DFT results

According to r2SCAN meta-GGA, LaNbO4 in P2/c has an incompressibility of 144 GPa. Measurements on LaNbO4 (C2/c) find a bulk modulus of 111 GPa.